First-principles data

DFT-r2SCAN predicts that Co2Pt2Ni3 (R-3m) has a lattice constant a of 2.618 Å and a lattice constant c of 43.66 Å. DFT-HSE06 predicts that P substituting for Te in a sheet of GeTiTe3 (1 in 24) (remark: doubtful: the cells may be in different spin or electronic states, so their differences needn't come from the stated change) has a substitution energy of 3.83 eV. DFT-PBEsol gives the (112̄0) O3-sodium cobalt oxide surface (R3̄m) (7.2 Å film) (remark: doubtful) an ionization energy of 3.61 eV. DFT-r2SCAN gives tetragonal BaO₆Ta₄ (P4/mmm) a lattice constant a of 4.187 Å, a lattice constant c of 8.191 Å, a density of 11.07 g/cm³, a mean distance to the nearest neighbour of 2.165 Å and a mean distance from Ta to its 4 nearest neighbours of 2.103 Å.